DFT results

Cs₂F₅In [P4/mmm]; HSE; lattice constant a: 6.777 Å; lattice constant c: 4.260 Å
Sr2MgAu4Ge3 [C222], Sn substituting for Ge (4-fold site), 1 in 9; r²SCAN; lattice constant a: 6.333 Å; lattice constant b: 6.337 Å; lattice constant c: 10.98 Å; mean distance from the doped site to its 4 nearest neighbours: 2.796 Å; change in volume per atom: 1.335 %
CaNa₂O₄Zn₂ [C2/m], Ga(Zn), 1 out of 6; r²SCAN; lattice constant a: 11.15 Å; lattice constant b: 3.355 Å; lattice constant c: 8.175 Å; mean distance from the doped site to its 4 nearest neighbours: 1.891 Å; change in volume per atom: 1.197 %
CuGeSr [P4/nmm], Li(Cu), 1 out of 8; r²SCAN; lattice constant a: 4.398 Å; lattice constant c: 7.014 Å; mean distance from the doped site to its 4 nearest neighbours: 2.615 Å; change in volume per atom: 0.766 %